{"compound": "LiBeAs", "space_group": "P4/nmm", "method": "diffusion Monte Carlo on cohesion (with LDA's fixed nodes, against r2SCAN)", "correction by diffusion Monte Carlo to the cohesive energy [eV per atom]": -0.16}
{"compound": "CaMg₂Sb₂", "space_group": "P-3m1", "method": "diffusion Monte Carlo on cohesion (with LDA's fixed nodes, against r2SCAN)", "correction by diffusion Monte Carlo to the cohesive energy [eV per atom]": -0.09}
{"compound": "Y₄C₃", "space_group": "I-43d", "method": "diffusion Monte Carlo on cohesion (with LDA's fixed nodes, against r2SCAN+rVV10)", "correction by diffusion Monte Carlo to the cohesive energy [eV per atom]": -0.17}
{"compound": "rubidium periodate", "space_group": "I4₁/a", "method": "diffusion Monte Carlo on cohesion (with LDA's fixed nodes, against r2SCAN+rVV10)", "correction by diffusion Monte Carlo to the cohesive energy [eV per atom]": -0.19}
{"compound": "Cs₃SeF", "space_group": "Pm-3m", "method": "diffusion Monte Carlo on cohesion (with LDA's fixed nodes, against r2SCAN+rVV10)", "correction by diffusion Monte Carlo to the cohesive energy [eV per atom]": -0.11}
{"compound": "MgBe₂N₂", "space_group": "P-3m1", "method": "diffusion Monte Carlo on cohesion (with LDA's fixed nodes, against r2SCAN)", "correction by diffusion Monte Carlo to the cohesive energy [eV per atom]": -0.21}
{"compound": "Sr(NH3)2Cl2", "space_group": "C2/m", "method": "diffusion Monte Carlo on cohesion (with LDA's fixed nodes, against r2SCAN+rVV10)", "correction by diffusion Monte Carlo to the cohesive energy [eV per atom]": -0.05}
{"compound": "Ba₂AsI", "space_group": "R-3m", "method": "diffusion Monte Carlo on cohesion (with LDA's fixed nodes, against r2SCAN+rVV10)", "correction by diffusion Monte Carlo to the cohesive energy [eV per atom]": -0.20}
{"compound": "Al₃BC", "space_group": "P6₃/mmc", "method": "diffusion Monte Carlo on cohesion (with LDA's fixed nodes, against r2SCAN)", "correction by diffusion Monte Carlo to the cohesive energy [eV per atom]": -0.11}
{"compound": "Ba₃MgSb₂O₉", "space_group": "P6₃/mmc", "method": "diffusion Monte Carlo on cohesion (with LDA's fixed nodes, against r2SCAN)", "correction by diffusion Monte Carlo to the cohesive energy [eV per atom]": -0.03}
{"compound": "Rb₂MgH₄", "space_group": "Pnma", "method": "diffusion Monte Carlo on cohesion (with LDA's fixed nodes, against r2SCAN)", "correction by diffusion Monte Carlo to the cohesive energy [eV per atom]": 0.01}
{"compound": "ClOF", "space_group": "Cc", "method": "diffusion Monte Carlo on cohesion (with LDA's fixed nodes, against r2SCAN+rVV10)", "correction by diffusion Monte Carlo to the cohesive energy [eV per atom]": -0.29}
{"compound": "Li₂ZrBr₄Cl₂", "space_group": "C2/m", "method": "diffusion Monte Carlo on cohesion (with LDA's fixed nodes, against r2SCAN)", "correction by diffusion Monte Carlo to the cohesive energy [eV per atom]": 0.09}
{"compound": "SrAlSiH", "space_group": "P3m1", "method": "diffusion Monte Carlo on cohesion (with LDA's fixed nodes, against r2SCAN+rVV10)", "correction by diffusion Monte Carlo to the cohesive energy [eV per atom]": -0.24}
{"compound": "boron subphosphide", "space_group": "R-3m", "method": "diffusion Monte Carlo on cohesion (with LDA's fixed nodes, against r2SCAN+rVV10)", "correction by diffusion Monte Carlo to the cohesive energy [eV per atom]": -0.25}
{"compound": "ordered LiI₀.₅Br₀.₅", "space_group": "R-3m", "method": "diffusion Monte Carlo on cohesion (with LDA's fixed nodes, against r2SCAN)", "correction by diffusion Monte Carlo to the cohesive energy [eV per atom]": 0.11}
{"compound": "Be₅CP₂", "space_group": "I-4m2", "method": "diffusion Monte Carlo on cohesion (with LDA's fixed nodes, against r2SCAN+rVV10)", "correction by diffusion Monte Carlo to the cohesive energy [eV per atom]": -0.40}
{"compound": "YAP (yttrium orthoaluminate)", "method": "diffusion Monte Carlo on cohesion (with LDA's fixed nodes, against r2SCAN)", "correction by diffusion Monte Carlo to the cohesive energy [eV per atom]": 0.02}
{"compound": "alpha-quartz-type boron arsenate", "method": "diffusion Monte Carlo on cohesion (with LDA's fixed nodes, against r2SCAN)", "correction by diffusion Monte Carlo to the cohesive energy [eV per atom]": 0.03}
{"compound": "ilmenite-type NaMgCl₃", "method": "diffusion Monte Carlo on cohesion (with LDA's fixed nodes, against r2SCAN)", "correction by diffusion Monte Carlo to the cohesive energy [eV per atom]": 0.05}
{"compound": "antiperovskite Ca₃PN", "space_group": "Pnma", "method": "diffusion Monte Carlo on cohesion (with LDA's fixed nodes, against r2SCAN)", "correction by diffusion Monte Carlo to the cohesive energy [eV per atom]": -0.20}
{"compound": "cubic antiperovskite Ca₃SbN", "method": "diffusion Monte Carlo on cohesion (with LDA's fixed nodes, against r2SCAN+rVV10)", "correction by diffusion Monte Carlo to the cohesive energy [eV per atom]": -0.39}
{"compound": "ZrSe₂S", "space_group": "P2₁/m", "method": "diffusion Monte Carlo on cohesion (with LDA's fixed nodes, against r2SCAN+rVV10)", "correction by diffusion Monte Carlo to the cohesive energy [eV per atom]": -0.20}
{"compound": "T2-MgAl₂C₂", "method": "diffusion Monte Carlo on cohesion (with LDA's fixed nodes, against r2SCAN)", "correction by diffusion Monte Carlo to the cohesive energy [eV per atom]": -0.06}
{"compound": "SrMg₂N₂", "space_group": "P-3m1", "method": "diffusion Monte Carlo on cohesion (with LDA's fixed nodes, against r2SCAN)", "correction by diffusion Monte Carlo to the cohesive energy [eV per atom]": -0.07}
{"compound": "(BrF₅)(ClF₅)", "space_group": "Cm", "method": "diffusion Monte Carlo on cohesion (with LDA's fixed nodes, against r2SCAN+rVV10)", "correction by diffusion Monte Carlo to the cohesive energy [eV per atom]": -0.27}
{"compound": "CsNa₂BSe₃", "space_group": "Pmmn", "method": "diffusion Monte Carlo on cohesion (with LDA's fixed nodes, against r2SCAN+rVV10)", "correction by diffusion Monte Carlo to the cohesive energy [eV per atom]": -0.07}
{"compound": "CaBeAsH", "space_group": "P3m1", "method": "diffusion Monte Carlo on cohesion (with LDA's fixed nodes, against r2SCAN+rVV10)", "correction by diffusion Monte Carlo to the cohesive energy [eV per atom]": -0.31}
{"compound": "anti-Ruddlesden-Popper Ca₄Sb₂O", "method": "diffusion Monte Carlo on cohesion (with LDA's fixed nodes, against r2SCAN+rVV10)", "correction by diffusion Monte Carlo to the cohesive energy [eV per atom]": -0.39}
{"compound": "Be2TeSe", "space_group": "I-42d", "method": "diffusion Monte Carlo on cohesion (with LDA's fixed nodes, against r2SCAN+rVV10)", "correction by diffusion Monte Carlo to the cohesive energy [eV per atom]": -0.25}
{"compound": "La₂Al₃Br₁₅", "space_group": "R32", "method": "diffusion Monte Carlo on cohesion (with LDA's fixed nodes, against r2SCAN)", "correction by diffusion Monte Carlo to the cohesive energy [eV per atom]": 0.07}
{"compound": "Te₂S", "space_group": "C2", "method": "diffusion Monte Carlo on cohesion (with LDA's fixed nodes, against r2SCAN+rVV10)", "correction by diffusion Monte Carlo to the cohesive energy [eV per atom]": -0.25}